Ba3Pb2Se2 (barium lead selenide) in R-3m, rhombohedral
functional: r2SCAN+rVV10
cell volume per atom: 36.6 Å³/atom

CaAl2S4 (calcium thioaluminate) in I-4, tetragonal
functional: r2SCAN+rVV10
cell volume per atom: 22.5 Å³/atom